Computed values

amorphous InGaZnO4 containing one interstitial O2 molecule (site next to a void, relaxing at q = 0 to triplet O2 with one O–Zn bond of 2.25 Å and no metal bond on the other O) was studied in HSE06 (remark: a learned potential made the glass; not checked against measurements, and a related check on crystals missed; one site in one model), where its (0/2-) thermodynamic transition level below the conduction band edge equals 0.62 eV, its (0/-) thermodynamic transition level below the conduction band edge equals 0.82 eV and its (-/2-) thermodynamic transition level below the conduction band edge equals 0.42 eV.